r2SCAN+rVV10 run on a Si dangling bond (backed by two Si and one O) near the interface of HfO2 on Si(001), 0.4 Å into the Si from interface 1, the upper (001) face of Si against HfO2, total charge 0, reaction: Si• + HCl → Si-Cl + H (remark: one path at one site in one model; the released atom ends up bonded, not free; the start was held apart, and is no minimum; a doubtful saddle; no saddle lies above both ends; the climb out of an intermediate well exceeds this barrier; more than one step, with one saddle converged; not checked against measurements) finished: forward energy barrier = 0.00 eV
HISS run on dangling bond of a carbon antisite (top-layer silicon site, bonded to three carbon atoms) near the polar-face 4H-SiC–SiO₂ interface of model 4, 0.9 Å into the 4H-SiC from interface 1, the Si face, (0001), of 4H-SiC against SiO2, total charge 0, reaction: C-Cl + H2O → C-OH + HCl (remark: one path at one site in one model; the bonds that change differ from those named; not checked against measurements) finished: forward energy barrier = 2.63 eV, backward barrier = 2.31 eV, reaction energy, ΔE = 0.32 eV
HSE06+D3(BJ) run on an S vacancy near the interface of amorphous HfO2 on monolayer MoS2, 1.5 Å into the monolayer MoS2 from interface 2, total charge +1, reaction: H in the S vacancy → the vacancy + H on a nearby anion (remark: one path at one site in one model; not checked against measurements) finished: forward energy barrier = 1.71 eV
r2SCAN+rVV10 run on a Ge dangling bond (backed by three O) near the interface of GeO2 on Ge(001), 3.7 Å into the amorphous GeO2 from interface 2, total charge 0, reaction: Ge-H + HCl → Ge-Cl + H2 (remark: one path at one site in one model; an end point may not be fully relaxed; the reactants have a lower arrangement; not checked against measurements) finished: forward energy barrier = 2.34 eV, reaction energy, ΔE = 0.33 eV
HISS run on a Ga dangling bond (backed by three N) near the interface of SiO2 on the polar faces of Al0.25Ga0.75N, 0.6 Å into the Al0.25Ga0.75N from interface 1, the metal face, (0001), of Al0.25Ga0.75N against SiO2, total charge 0, reaction: among the atoms of Ga• + NH3, a step that breaks N-H and forms Ga-H (remark: one path at one site in one model; a more direct path may be much lower; not checked against measurements) finished: forward energy barrier = 1.46 eV, backward barrier = 0.09 eV
HSE06 run on O vacancy near the SiO₂/Si₀.₅Ge₀.₅(001) interface, with Si₀.₅Ge₀.₅ strained to Si, 0.9 Å into the Si0.5Ge0.5 from interface 1, total charge 0, reaction: among the atoms of Si-Si + NH3, a step that breaks N-H and forms Si-H (remark: one path at one site in one model; a more direct path may be much lower; not checked against measurements) finished: forward energy barrier = 0.45 eV, backward barrier = 0.82 eV
HISS run on O vacancy near the interface of m-HfO₂(001) on a-SiO₂, 5.9 Å into the monoclinic HfO2 from interface 2, total charge +1, reaction: H in the O vacancy → the vacancy + H on a nearby anion (remark: one path at one site in one model; not checked against measurements) finished: forward energy barrier = 3.39 eV
HISS run on silicon dangling bond back-bonded to three oxygen atoms near the interface of SiO₂ with Si₀.₇₅Ge₀.₂₅(001) coherently strained to Si, 3.6 Å into the amorphous SiO2 from interface 2, total charge 0, reaction: Si-H + H2S → Si-SH + H2 (remark: one path at one site in one model; not checked against measurements) finished: forward energy barrier = 2.03 eV
HISS run on As DB (AsGaIn back-bonded) near Al₂O₃/In₀.₅Ga₀.₅As(001) with As termination, 1.4 Å into the In0.5Ga0.5As from interface 2, the lower As-terminated (001) face of In0.5Ga0.5As against Al2O3, total charge 0, reaction: As-H + H2O → As-OH + H2 (remark: one path at one site in one model; an end point may not be fully relaxed; may include a change elsewhere in the stack; more than one step, with one saddle converged; the path dips below its start; not checked against measurements) finished: forward energy barrier = 2.10 eV
RPBE run on Ge_2Si≡Ge• near SiO₂ on relaxed Si₀.₂₅Ge₀.₇₅(001), 0.5 Å into the Si0.25Ge0.75 from interface 2, total charge 0, reaction: Ge• + H2O → Ge-OH + H (remark: one path at one site in one model; the released atom ends up bonded, not free; an end point may not be fully relaxed; more than one step, with one saddle converged; not checked against measurements) finished: forward energy barrier = 1.97 eV
HSE06 run on normal Si-Si bond close to the Si(001)/SiO₂ interface in model 3, 1.6 Å into the Si from interface 1, total charge 0, reaction: Si-Si + H2S → Si-SH + H-Si (remark: one path at one site in one model; an end point may not be fully relaxed; more than one step, with one saddle converged; not checked against measurements) finished: forward energy barrier = 2.13 eV
HSE06 run on regular Si-O bond near the interface of HfO₂/SiO₂ on a Si₀.₇₅Ge₀.₂₅(001) layer strained to Si, 1.7 Å into the amorphous SiO2 from interface 1, the upper (001) face of Si0.75Ge0.25 against SiO2, total charge 0, reaction: among the atoms of Si-O + H2O, a step that breaks Hf-O and O-H and forms O-H and Si-O (remark: one path at one site in one model; a more direct path may be much lower; an end point may not be fully relaxed; not checked against measurements) finished: forward energy barrier = 3.00 eV, backward barrier = 0.59 eV
r2SCAN run on unsaturated bond on a Ga atom bonded to three N atoms, close to the interface of HfO₂ on GaN(0001), 0.7 Å into the GaN from interface 1, the Ga face, (0001), of GaN against HfO2, total charge 0, reaction: Ga-H + H2O → Ga-OH + H2 (remark: one path at one site in one model; not checked against measurements) finished: forward energy barrier = 1.28 eV, backward barrier = 1.27 eV, reaction energy, ΔE = 0.00 eV
r2SCAN run on oxygen vacancy (V_O) close to the interface between amorphous ZrO₂ and amorphous Al₂O₃, 0.6 Å into the amorphous ZrO2 from interface 1, total charge 0, reaction: the O vacancy + H2 → 2 H on its cations (remark: one path at one site in one model; the H2 is bound to the site; an end point may not be fully relaxed; the start is hardly a minimum; the climb out of an intermediate well exceeds this barrier; more than one step, with one saddle converged; not checked against measurements) finished: forward energy barrier = 0.01 eV
LC-ωPBE run on an In dangling bond (backed by two P and one O) near the interface of Al2O3 on In-terminated InP(001), 0.5 Å into the InP from interface 1, the upper cation-terminated (001) face of InP against Al2O3, total charge 0, reaction: In• + HCl → In-Cl + H (remark: one path at one site in one model; the released atom ends up bonded, not free; a higher saddle may be missing; not checked against measurements) finished: forward energy barrier = 1.04 eV
HSE06 run on oxygen vacancy (V_O) close to the interface between amorphous HfO₂ and amorphous In₃GaZn₂O₈, 2.0 Å into the amorphous In3GaZn2O8 from interface 2, total charge 0, reaction: the O vacancy + H2 → 2 H on its cations (remark: one path at one site in one model; only one step of a longer route, starting from an intermediate; not checked against measurements) finished: forward energy barrier = 0.59 eV, backward barrier = 0.81 eV, reaction energy, ΔE = -0.22 eV